When Al₅Ba (space group P6/mmm) is calculated with DFT-PBEsol, the logarithmic average phonon frequency ω_log is 17.3 meV, the clean-limit London penetration depth is 43 nm, the clean-limit coherence length is 866 nm and the λ⟨ω²⟩ is 242 meV².

We ran DFT (r2SCAN) on Ni2BeP2 (space group I4/mmm) and found that its enthalpy of formation is -0.05 eV per atom.

We ran r2SCAN, of the electrons alone, at long wavelengths on CdTlCl₃ (space group Pnma) and found that its optical birefringence is 0.018 and its RI is 1.984.

When W₃KSe₉ (space group P1) is calculated with r2SCAN+rVV10, the crystal density is 6.83 g/cm3, the cohesive energy of the solid is 4.43 eV per atom and the density of states at the Fermi level is 0.065 per eV per atom.

When ZnSO4 (space group Pnma) is calculated with hybrid DFT (HSE06), the computed Eg is 6.24 eV.

We ran r2SCAN, from the Fermi surface on Li₁₁Ge₂Si₂ (space group C2/m) and found that its mean free-carrier plasma frequency ωpl is 3.02 eV.

We ran DFT (r2SCAN) on Bi6TeO12 (space group R-3) and found that its enthalpy of formation is -1.28 eV per atom.

When HgCa₂ (space group Pnma) is calculated with r2SCAN+rVV10, from the optical spectrum, the conduction-electron plasma energy is 2.90 eV.

We ran DFT (r2SCAN) on Sc3BC (space group R-3m) and found that its current spin polarization P (majority minus minority) is 0.0 %, its minimum plasma energy ħω_p over all directions is 0.63 eV, its maximum plasma frequency over all directions is 3.19 eV, its ρλ product is 22.0 10⁻¹⁶ Ω m², its product of bulk resistivity and mean free path along the most favourable axis is 15.2 10⁻¹⁶ Ω m² and its product of bulk resistivity and mean free path along the least favourable axis is 223.8 10⁻¹⁶ Ω m².

When BeLi₂H₄ (space group Pmn2₁) is calculated with DFT (r2SCAN), the electronic dielectric constant is 2.80, the lowest optical phonon frequency at Γ is 160 cm^-1, the highest zone-centre vibrational frequency including the LO shift is 1801 cm^-1 and the average frequency of the IR-active modes is 376 cm^-1.

We ran DFT (r2SCAN) on RuY₂Ge₂ (space group C2/m) and found that its mean atomic volume is 20.6 A^3/atom.

When antiperovskite SnSc₃C is calculated with DFT (r2SCAN), the transparency bandwidth above the lowest plasmon energy is 0.25 eV, the width of the hyperbolic energy window is 0.00 eV, the CIELAB chroma C*ab is 5, the CIE 1976 lightness (L*) is 73, the a* (redness/greenness) is 0.00 and the color coordinate b* is 5.